Calculated properties

Hf$_2$Mn$_3$Ir (space group R$\bar{3}$m) (-3% biaxial strain in the (11-20) plane) was studied in r²SCAN (remark: not the ground state), where its lattice constant a equals 5.036 Å, its lattice constant c equals 12.25 Å, its density equals 12.98 g/cm³, its mean distance to the nearest neighbour equals 2.646 Å, its shortest distance from Mn to its first shell of neighbours equals 2.499 Å and its longest distance from Mn to its first shell of neighbours equals 3.006 Å. Within HSE06+D3, BSeCl (space group Amm2) is found to have a lattice constant a of 3.202 Å, a lattice constant b of 7.584 Å, a lattice constant c of 6.510 Å, a density of 2.631 g/cm³, a mean distance to the nearest neighbour of 1.799 Å and a mean distance from Cl to its nearest neighbour of 1.718 Å. Nb$_9$Fe$_2$Ru (space group C2/m) (+1% biaxial strain in the (001) plane) was studied in r2SCAN+SOC, where its density of states within about 0.4 eV of the Fermi level equals 0.693 states/eV per atom, its energy relative to the unstrained cell equals 2.958 meV/atom and its mean in-plane stress, positive in tension equals 2.873 GPa. WRu3Co2 (space group P-6m2) was studied in rMS-RPBEl, where its energy of formation equals 0.18 eV per atom.